Simulation summary

## Al2Se3 (space group P3m1)
r2SCAN+rVV10 shifted to the HSE06 gap results
calculated absorption edge offset above Eg: 0.88 eV
threshold energy for direct absorption of 10 per micrometer: 3.85 eV
α_direct at λ = 589 nm: 0.00 per μm
theoretical maximum power conversion efficiency of a 0.5 μm thick solar cell from direct absorption: 4.1 %

## orthorhombic CsAgInF6 (space group Imma)
r2SCAN shifted to the HSE06 gap results
calculated absorption edge offset above Eg: 0.13 eV
threshold energy for direct absorption of 10 per micrometer: 3.02 eV
α_direct at λ = 589 nm: 0.00 per μm
theoretical maximum power conversion efficiency of a 0.5 μm thick solar cell from direct absorption: 6.1 %

## KCu3Se2 (space group C2/m)
r2SCAN shifted to the HSE06 gap results
calculated absorption edge offset above Eg: 0.10 eV
threshold energy for direct absorption of 10 per micrometer: 2.05 eV
α_direct at λ = 589 nm: 11 per μm
theoretical maximum power conversion efficiency of a 0.5 μm thick solar cell from direct absorption: 27.5 %

## Fr4VS4 (space group P42/nmc)
r2SCAN+rVV10 shifted to the HSE06 gap results
calculated absorption edge offset above Eg: 0.18 eV
threshold energy for direct absorption of 10 per micrometer: 2.07 eV
α_direct at λ = 589 nm: 12 per μm
theoretical maximum power conversion efficiency of a 0.5 μm thick solar cell from direct absorption: 10.3 %

## orthorhombic TlCeZnTe3 (space group Cmcm)
r2SCAN+rVV10 shifted to the HSE06 gap results
calculated absorption edge offset above Eg: 0.61 eV
threshold energy for direct absorption of 10 per micrometer: 3.41 eV
α_direct at λ = 589 nm: 0.00 per μm
theoretical maximum power conversion efficiency of a 0.5 μm thick solar cell from direct absorption: 7.6 %

## monoclinic Ba4FeRe2O12 (space group C2/m)
r2SCAN+U shifted to the HSE06 gap results
calculated absorption edge offset above Eg: 0.17 eV
threshold energy for direct absorption of 10 per micrometer: 1.47 eV
α_direct at λ = 589 nm: 1.5 per μm
theoretical maximum power conversion efficiency of a 0.5 μm thick solar cell from direct absorption: 23.3 %

## orthorhombic ZnInMoO4 (space group Imma)
r2SCAN+U shifted to the HSE06 gap results
calculated absorption edge offset above Eg: 1.18 eV
threshold energy for direct absorption of 10 per micrometer: 3.92 eV
α_direct at λ = 589 nm: 0.060 per μm
theoretical maximum power conversion efficiency of a 0.5 μm thick solar cell from direct absorption: 6.2 %

## monoclinic K2V8O21 (space group C2/m)
r2SCAN shifted to the HSE06 gap results
calculated absorption edge offset above Eg: 0.30 eV
threshold energy for direct absorption of 10 per micrometer: 3.10 eV
α_direct at λ = 589 nm: 0.00 per μm
theoretical maximum power conversion efficiency of a 0.5 μm thick solar cell from direct absorption: 7.6 %

## orthorhombic CaSn2S4 (space group Pnma)
r2SCAN+rVV10 shifted to the HSE06 gap results
calculated absorption edge offset above Eg: 0.23 eV
threshold energy for direct absorption of 10 per micrometer: 2.43 eV
α_direct at λ = 589 nm: 0.00 per μm
theoretical maximum power conversion efficiency of a 0.5 μm thick solar cell from direct absorption: 15.7 %

## monoclinic SrCoRuO5 (space group C2/c)
r2SCAN+U shifted to the HSE06 gap results
calculated absorption edge offset above Eg: 0.80 eV
threshold energy for direct absorption of 10 per micrometer: 2.55 eV
α_direct at λ = 589 nm: 0.81 per μm
theoretical maximum power conversion efficiency of a 0.5 μm thick solar cell from direct absorption: 12.4 %

## CsLa2CuSe3S (space group Cmcm)
r2SCAN+rVV10 shifted to the HSE06 gap results
calculated absorption edge offset above Eg: 1.03 eV
threshold energy for direct absorption of 10 per micrometer: 3.25 eV
α_direct at λ = 589 nm: 0.33 per μm
theoretical maximum power conversion efficiency of a 0.5 μm thick solar cell from direct absorption: 9.4 %

## monoclinic SrBiCuTe3 (space group P21/m)
r2SCAN shifted to the HSE06 gap with spin–orbit coupling results
calculated absorption edge offset above Eg: 0.24 eV
threshold energy for direct absorption of 10 per micrometer: 1.65 eV
α_direct at λ = 589 nm: 29 per μm
theoretical maximum power conversion efficiency of a 0.5 μm thick solar cell from direct absorption: 15.8 %

## tetragonal PuOSe (space group P4/nmm)
r2SCAN shifted to the HSE06 gap results
calculated absorption edge offset above Eg: 0.23 eV
threshold energy for direct absorption of 10 per micrometer: 0.76 eV
α_direct at λ = 589 nm: 35 per μm
theoretical maximum power conversion efficiency of a 0.5 μm thick solar cell from direct absorption: 7.4 %

## YZnInTe3 (space group Pnma)
r2SCAN+rVV10 shifted to the HSE06 gap results
calculated absorption edge offset above Eg: 0.39 eV
threshold energy for direct absorption of 10 per micrometer: 2.52 eV
α_direct at λ = 589 nm: 3.8 per μm
theoretical maximum power conversion efficiency of a 0.5 μm thick solar cell from direct absorption: 21.4 %

## monoclinic Sr4BiSbBr2 (space group P2/m)
r2SCAN+rVV10 shifted to the HSE06 gap results
calculated absorption edge offset above Eg: 0.09 eV
threshold energy for direct absorption of 10 per micrometer: 2.09 eV
α_direct at λ = 589 nm: 11 per μm
theoretical maximum power conversion efficiency of a 0.5 μm thick solar cell from direct absorption: 29.4 %

## trigonal Li3LuSb2 (space group P-3m1)
r2SCAN shifted to the HSE06 gap results
calculated absorption edge offset above Eg: 1.32 eV
threshold energy for direct absorption of 10 per micrometer: 1.70 eV
α_direct at λ = 589 nm: 28 per μm
theoretical maximum power conversion efficiency of a 0.5 μm thick solar cell from direct absorption: 0.3 %